Calculated properties

HSE06 predicts that SnNbI6 in C2/m has a maximum absolute local magnetic moment on Nb (atomic-sphere integration) of 0.83 μ_B.
HSE06 predicts that Nb4MoS10 in R3m has a maximum absolute local magnetic moment on Nb (atomic-sphere integration) of 0.52 μ_B.